DFT results

## BiIrO4(100) slab (P21/c, monoclinic)
DFT (r2SCAN) results
work function: 4.92 eV

## Hf5N4 (R-3m)
derived from Eliashberg theory (on r²SCAN's linear response, with PBEsol's spin-orbit correction) results
Jd (clean limit): 71 MA/cm²

## Fe2O6W (P42/mnm, tetragonal)
r²SCAN+U results
magnetization M: 0.00 μB per atom

## La5Pb3Zn (P63/mcm, hexagonal)
DFT (r2SCAN) results
density: 7.88 g/cc
energy above the convex hull of competing phases: 38 meV/atom
atomization energy per atom: 3.98 eV/atom
DOS at EF: 0.77 per eV per atom